We ran r2SCAN meta-GGA on monoclinic LaYMn2Si2C (space group Cm) and found that its per-atom electron population of the occupied Si(3p) states is 3.2, its Si 3p-band center vs. EF (occupied states) is -2.86 eV, its per-atom electron population of the occupied C(2p) states is 3.4 and its C 2p-band center vs. EF (occupied states) is -2.93 eV.
When La3CoSi3 (space group C2/m) is calculated with r2SCAN meta-GGA, the nearest-neighbour Co–Si distance is 2.33 Å, the shortest Si–Si distance is 2.48 Å and the nearest-neighbour La–Si distance is 2.99 Å.
We ran r²SCAN shifted to the HSE06 gap on monoclinic Na2Bi(CO3)(PO4) (space group P21/m) and found that its zero-frequency electronic refractive index is 1.70, its high-frequency dielectric constant ε∞ is 2.89, its refractive index at a wavelength of 589 nm is 1.73, its long-wavelength Δn is 0.067, its Δn at 589 nm is 0.070 and its Vd is 34.
When cubic Sc6Al2ON (space group Fm-3m) is calculated with r2SCAN meta-GGA, the Sc 3d PDOS at EF (states/eV/Sc atom) is 0.86, the Al 3p PDOS at EF (states/eV/Al atom) is 0.012, the O 2p PDOS at EF (states/eV/O atom) is 0.030 and the N 2p PDOS at EF (states/eV/N atom) is 0.018.
When Li2AgPuCl8 (space group P-1) is calculated with r²SCAN+U, the per-atom electron population of the occupied Ag(4d) states is 9.5, the normalized first moment of the occupied Ag 4d projected density of states about the VBM is -3.16 eV, the per-atom electron population of the occupied Pu(6d) states is 2.2, the per-atom electron population of the occupied Pu(5f) states is 4.8, the normalized first moment of the occupied Pu 5f projected density of states about the VBM is -2.27 eV and the per-atom electron population of the occupied Cl(3p) states is 5.4.
We ran r²SCAN shifted to the HSE06 gap + SOC on monoclinic LiTlSrCl4 (space group P21/m) and found that its zero-frequency electronic refractive index is 1.81, its high-frequency dielectric constant ε∞ is 3.27, its refractive index at a wavelength of 589 nm is 1.85, its long-wavelength Δn is 0.049, its Δn at 589 nm is 0.053 and its Vd is 30.
We ran r²SCAN+rVV10 on the 237Np Mössbauer spectrum of NpO2(IO3)2 (space group P21/c) and found that its Np isomer shift relative to NpAl2 is -46 mm/s.
When AgCrO2F2 (space group P21/m) is calculated with r²SCAN+U, the asymptotic Curie temperature is -24 K.